Calculated properties

When the (111) face of A15 Ta3Au is calculated with r2SCAN+rVV10, the work function Φ is 4.16 eV.